According to r2SCAN and HSE06, Ca₄Ru₆O₁₉ (I23) has a maximum longitudinal piezoelectric stress coefficient of 0.63 C m⁻², a maximum longitudinal piezoelectric strain coefficient of 14.9 pC/N, a largest shear piezoelectric strain coefficient of 25.9 pC/N, an absolute hydrostatic piezoelectric constant dh of 0.0 pC/N, a longitudinal g_max of 64.6 mV m/N and a square of the maximum thickness-mode electromechanical coupling factor of 1.3 %.